Simulation summary

We ran ωB97M(2)//PBE0-D3(BJ) on the gas-phase reaction AlF3 + NH3 → AlF2(NH2) + HF (remark: not checked against measurements) and found that its ΔrH(298 K) is 73.0 kJ mol⁻¹.
When V_O near the a-HfO2/a-InGaZn4O7 interface (0.8 Å into the amorphous HfO2 from interface 2, total charge +2, reaction: H in the O vacancy + H on a nearby anion → the vacancy + H2) is calculated with DFT-HSE06 (remark: one path at one site in one model; the reactants have a lower arrangement; the products have a lower arrangement; not checked against measurements), the energy change of the reaction (products minus reactants) is 0.14 eV.